DFT results

r2SCAN+rVV10 gives NbP(101)/RbGeI3(110) a shortest interatomic distance across the interface of 2.38 Å and a dipole potential step across the interface of -1.09 eV.
r2SCAN+rVV10 gives Zr(0001)/NaLuS2(0001), fit 3 a shortest interatomic distance across the interface of 3.12 Å and a dipole potential step across the interface of 2.09 eV.
r2SCAN+rVV10 predicts that ThN(111)/Sr2NBr(0001), fit 3 has a shortest interatomic distance across the interface of 2.98 Å and a dipole potential step across the interface of -0.0772 eV.
r2SCAN+rVV10 gives Ag(100)/RbH(100) a shortest interatomic distance across the interface of 2.01 Å and a dipole potential step across the interface of 3.66 eV.
r2SCAN+rVV10 gives As(0001)/Ni3Sn4(100) a shortest interatomic distance across the interface of 2.20 Å.
r2SCAN+rVV10 predicts that Pnma NiSi(001) on Cmcm Ca3VN3(100) has a shortest interatomic distance across the interface of 1.80 Å and a dipole potential step across the interface of 2.88 eV.
r2SCAN+rVV10 gives Ta3AlC2(0001)/tetragonal HfO2(101) a shortest interatomic distance across the interface of 2.06 Å and a dipole potential step across the interface of 1.25 eV.
r2SCAN+rVV10 predicts that Fm-3m Pd(100) on C2/c Y2GeO5(20-1) has a shortest interatomic distance across the interface of 2.05 Å and a dipole potential step across the interface of 1.02 eV.
r2SCAN+rVV10 gives PdSb2(100)/AgInO2(01-12) a shortest interatomic distance across the interface of 2.76 Å and a dipole potential step across the interface of -0.218 eV.
r2SCAN+rVV10 gives Cmcm InI(111) on Fd-3m Si(111) a shortest interatomic distance across the interface of 2.54 Å.
r2SCAN+rVV10 gives HoAs(100)/CaCN2(01-12) a shortest interatomic distance across the interface of 2.37 Å and a dipole potential step across the interface of 1.32 eV.
r2SCAN+rVV10 predicts that Cmcm YGe(001) on P-43m Cu3TaSe4(110) has a shortest interatomic distance across the interface of 2.36 Å and a dipole potential step across the interface of -1.87 eV.
r2SCAN+rVV10 gives R-3c NdAlO3(01-12) on I41/a SrMoO4(001) a shortest interatomic distance across the interface of 2.35 Å.
r2SCAN+rVV10 predicts that Bi2Ru2O7(110)/SiC(110) [F-43m] has a shortest interatomic distance across the interface of 1.33 Å and a dipole potential step across the interface of -0.460 eV.
r2SCAN+rVV10 gives Ni3Si(100)/MgNb2O6(010), fit 2 a shortest interatomic distance across the interface of 1.87 Å and a dipole potential step across the interface of 0.418 eV.
r2SCAN+rVV10 predicts that NdZn(110)/YBO3(100) has a shortest interatomic distance across the interface of 2.43 Å and a dipole potential step across the interface of 1.20 eV.